| Formula | Case | Theory | Remark | out-of-plane IR intensity per cell [km/mol] |
|---|---|---|---|---|
| clean Si(001)-(2×1) surface | band of the umbrella of SiH3 bonded to Sn (one mode per cell) at the reacting site after the step SiH4(g) → SiH3* + H* (at the two atoms of one dimer (bare Si and bare Sn)), 2.4 nm² cell | rev-vdW-DF2 | not checked against measurements; the product may have lower forms | 150 |
| amorphous SiO2 surface with 4.1 OH groups per nm² | band of the antisymmetric deformation of CH3 bonded to N (4 modes per cell) at the reacting site before the step O-H* + O-SiMe2(NMe2)* → (O)2SiMe2* + HNMe2 (earlier: SiMe2(NMe2)2 binds at O-H and loses NMe2 as HNMe2), 1.5 nm² cell | rev-vdW-DF2 | not checked against measurements; one small patch, and a learned potential made the glass | 6.8 |